First-principles data

ordered Zr0.5Ti0.5As (space group P6_3mc, #186) / optB88-vdW (remark: doubtful: it includes the strain energy of another functional's geometry) / formation energy -1.06 eV per atom
Al2NP (space group R3m) / LDA / formation energy -0.81 eV per atom